We ran r2SCAN+U+rVV10 on monoclinic FeGeF4 (C2/c) and found that its mean-field critical temperature is 23 K, its Curie–Weiss temperature is 16 K, its width of the magnon spectrum is 5.7 meV and its maximum magnon velocity v_max is 0.58 km s⁻¹.
When rhombohedral Al2W3V3 (R32) is calculated with r2SCAN, the product of resistivity and electron mean free path along the least favourable axis is 18.9 ×10⁻¹⁶ Ω m² and the degree of spin polarization of the current is -35 %.
We ran r2SCAN on monoclinic AmCs4F10 (C2/m) and found that its NN F–F separation is 2.00 Å, its closest Am–F contact distance is 2.17 Å and its closest Cs–F contact distance is 2.91 Å.
We ran r2SCAN on trigonal Tl2SnP2O8 (P-3) and found that its electron band mass is 1.10 m_0.